{"compound": "TiN", "space_group": "Fm3̄m, No. 225", "system": "pure shear stress on the (001) plane in the [100] direction", "method": "DFT (r2SCAN)", "remark": "not checked against measurements", "γ_eng at τ_peak [%]": 28}
{"compound": "BN", "space_group": "F4̄3m, No. 216", "system": "pure shear stress on the (111) plane in the [11̄0] direction", "method": "RPBE", "remark": "not checked against measurements; the crystal gives way abruptly", "γ_eng at τ_peak [%]": 29.8}
{"compound": "AlRu", "space_group": "Pm3̄m, No. 221", "system": "pure shear stress on the (123) plane in the [1̄1̄1] direction", "method": "DFT (r2SCAN)", "remark": "not checked against measurements; in r2SCAN an instability sets in before the peak", "γ_eng at τ_peak [%]": 24.5}
{"compound": "HfO2", "space_group": "P21/c", "system": "baddeleyite structure, axes a < b < c, β = 100°, in shear on (110) along [001], other stresses relaxed", "method": "DFT (PBEsol)", "remark": "not checked against measurements", "γ_eng at τ_peak [%]": 15.8}
{"compound": "HfN", "space_group": "Fm-3m", "system": "in shear on (001) along [110], other stresses relaxed", "method": "DFT (r2SCAN)", "remark": "not checked against measurements", "γ_eng at τ_peak [%]": 28}
{"compound": "NiAl", "space_group": "Pm-3m", "system": "in shear on (110) along [001], other stresses relaxed", "method": "DFT (PBEsol)", "remark": "not checked against measurements; in r2SCAN an instability sets in before the peak", "γ_eng at τ_peak [%]": 24.5}
{"compound": "GaN", "space_group": "P6₃mc, No. 186", "system": "B4 structure, fully relaxed (pure) shear in the (112̄2)[1̄1̄23] system", "method": "DFT (r2SCAN)", "remark": "not checked against measurements", "γ_eng at τ_peak [%]": 28}
{"compound": "Si", "space_group": "Fd3̄m, No. 227", "system": "pure shear stress on the (110) plane in the [001] direction", "method": "DFT (r2SCAN)", "remark": "not checked against measurements", "γ_eng at τ_peak [%]": 31.5}